formula	symmetry	system	functional	result
Sr₃BN₃	P4/mmm	-	DFT-r2SCAN	conduction-band effective mass 0.32 m₀
Ti₂Rh₄SiGe	Cmmm	(001) in-plane biaxial strain of -0.75%	HISS	calculated energy band gap 0.00 eV